At the B2GP-PLYP-D3(BJ)//ωB97X-D3(BJ) level, the IrClBr2 + Br⁺ + 2e⁻ channel in the electron ionization of gas-phase IrClBr3 (remark: not checked against measurements; a ground state's spin is unsure) shows an E_th (thermochemical, 0 K) of 13.63 eV.
According to r²SCAN-D4//ωB97X-D3(BJ), the ionizing electron collision that splits a free TaS molecule to give S + Ta⁺ + 2e (remark: not checked against measurements; a ground state's spin is unsure; an atom's spin-orbit lowering may be too small) has an E_th (thermochemical, 0 K) of 12.81 eV.
According to ωB97M-V//ωB97X-D3(BJ), the gas-phase ion-pair formation e⁻ + Ru(allyl)I(CO)2 → Ru(allyl)I(CO)⁻ + CO⁺ + e⁻ (remark: not checked against measurements) has an E_th (thermochemical, 0 K) of 13.47 eV.
At the ωB97M-V//ωB97X-D3(BJ) level, the reaction CCl2Br(g) + e⁻ → CCl2⁻(g) + Br(g) (remark: not checked against measurements) shows an E_th (thermochemical, 0 K) of 0.59 eV.
According to r²SCAN-D4//ωB97X-D3(BJ), the dissociation of an isolated SiF3(NH2) molecule into SiF2(NH2) and F⁻ upon capture of a free electron (remark: not checked against measurements) has an E_th (thermochemical, 0 K) of 3.55 eV.
According to B2GP-PLYP-D3(BJ)//ωB97X-D3(BJ), the gas-phase dissociative ionization e⁻ + Ga(MeCp)Me → Ga(MeCp)⁺ + CH3 + 2 e⁻ (remark: not checked against measurements) has an E_th (thermochemical, 0 K) of 8.12 eV.
At the ωB97M-V//ωB97X-D3(BJ) level, the gas-phase dissociative ionization e⁻ + Zr(NH2)(NMe2) → Zr(NMe2) + NH2⁺ + 2 e⁻ (remark: not checked against measurements; a ground state's spin is unsure; spin-contaminated) shows an E_th (thermochemical, 0 K) of 15.36 eV.
According to B2GP-PLYP-D3(BJ)//ωB97X-D3(BJ), H⁻ formation from gaseous IrHF2 by electron-induced ion-pair dissociation, leaving IrF2⁺ (remark: not checked against measurements) has an E_th (thermochemical, 0 K) of 12.77 eV.
At the PBE0-D3(BJ)//ωB97X-D3(BJ) level, the reaction SiHClBr(g) + e⁻ → SiHCl⁻(g) + Br(g) (remark: not checked against measurements) shows an E_th (thermochemical, 0 K) of 1.58 eV.
According to ωB97M-V//ωB97X-D3(BJ), the NCO⁺ + SiH3 + 2e⁻ fragmentation channel of gas-phase SiH3(NCO) under electron impact (remark: not checked against measurements) has an E_th (thermochemical, 0 K) of 16.65 eV.
According to r²SCAN-D4//ωB97X-D3(BJ), the gas-phase electron-impact dissociative ionization e + SbCl2(NCO) → SbCl2⁺ + NCO + 2e (remark: not checked against measurements) has an E_th (thermochemical, 0 K) of 11.59 eV.
According to CCSD(T)//ωB97X-D3(BJ), electron-impact cracking of SiFCl3 gas to SiCl3⁺ + F + 2e⁻ (remark: not checked against measurements) has an E_th (thermochemical, 0 K) of 14.50 eV.